First-principles data

According to PBEsol (partly with r2SCAN force constants) + T-matrix and Boltzmann transport, a cobalt-on-indium substitution in Ga1 In1 O4 Zn1 [R3m] (ordered supercell, q = +1, 1 unpaired e⁻, free carriers excluded as phonon scatterers, 1×10²⁰ defects/cm³, averaged over all directions) (remark: the same calculation in r2SCAN missed its lab check on dopants that give free carriers; the defect's scattering is probably a little low; leaves out scattering by the defect's spin or reorientation; the change in the bonds probably reaches beyond the atoms calculated; the real, disordered material conducts heat much less well; probably a little high, from the phonon mesh; sensitive to a small gap between the defect's levels) has a decrease in the lattice contribution to the thermal conductivity at 300 K of 12 % and an extra thermal resistivity at T = 300 K of 6.3 m K/kW.

According to PBEsol (partly with r2SCAN force constants) + T-matrix and Boltzmann transport, a chromium-on-aluminum substitution in sapphire (Al2O3) (orientation-averaged, defect charge -1, spin moment 4 μ_B, concentration 1·10²⁰ cm⁻³, neglecting scattering by free electrons and holes) (remark: the same calculation in r2SCAN missed its lab check on dopants that give free carriers; the defect's scattering is probably a little low; leaves out scattering by the defect's spin or reorientation; sensitive to a small gap between the defect's levels) has a decrease in the lattice contribution to the thermal conductivity at 300 K of 20 % and an extra thermal resistivity at T = 300 K of 7.0 m K/kW.

At the r2SCAN + T-matrix and Boltzmann transport level, a boron-on-oxygen substitution in wurtzite BeO [P63mc] (-3 charge state, 1 × 10²⁰ defects per cm³, excluding scattering by free carriers, isotropic average) (remark: this method missed its lab check on dopants that give free carriers; the defect's scattering is probably a little low) shows a decrease in the lattice contribution to the thermal conductivity at 300 K of 62 % and an extra thermal resistivity at T = 300 K of 4.5 m K/kW.

According to r2SCAN + T-matrix and Boltzmann transport, Er on C's site in C [Fd-3m] (charge +1, no free-carrier scattering, 1e20 defects/cm³) (remark: this method missed its lab check on dopants that give free carriers; may not be converged in the phonon mesh; rough, as its electronic state depends on the k-points; its structure depends on the supercell's size) has a decrease in the lattice contribution to the thermal conductivity at 300 K of 88 % and an extra thermal resistivity at T = 300 K of 3.0 m K/kW.

At the r2SCAN + T-matrix and Boltzmann transport level, an iridium-on-germanium substitution in zinc-blende GeSi (ordered model, charge q = 0, spin moment 1 μ_B per defect, n_def = 1×10²⁰ cm⁻³) (remark: this method missed its lab check; leaves out scattering by the defect's spin or reorientation; the real, disordered material conducts heat much less well) shows a decrease in the lattice contribution to the thermal conductivity at 300 K of 76 % and an extra thermal resistivity at T = 300 K of 24 m K/kW.

At the HSE06 (partly with r2SCAN force constants) + T-matrix and Boltzmann transport level, a silver-on-silicon substitution in 4H-SiC (polytype 4H, Si h-site, defect charge -1, spin 2S = 2, no carrier-phonon scattering, N_def = 1×10²⁰ cm⁻³, orientational average) (remark: the same calculation in r2SCAN missed its lab check on dopants that give free carriers; the defect's scattering is probably a little low; leaves out scattering by the defect's spin or reorientation; may not be converged in the phonon mesh; rough, as its electronic state depends on the k-points; the force constants are rough) shows a decrease in the lattice contribution to the thermal conductivity at 300 K of 75 % and an extra thermal resistivity at T = 300 K of 6.3 m K/kW.

According to PBEsol (partly with r2SCAN force constants) + T-matrix and Boltzmann transport, an antimony-on-selenium substitution in Se1 Zn1 (-1 charge state, 1 × 10²⁰ defects per cm³, excluding phonon scattering by free carriers) (remark: the same calculation in r2SCAN missed its lab check on dopants that give free carriers; the defect's scattering is probably a little low; the change in the bonds probably reaches beyond the atoms calculated) has a decrease in the lattice contribution to the thermal conductivity at 300 K of 14 % and an extra thermal resistivity at T = 300 K of 8.8 m K/kW.